monoclinic AlYN2 (space group C2/m); SevenNet-l3i5+D3(BJ) (machine-learned potential); cell volume per atom 11.7 Å³/atom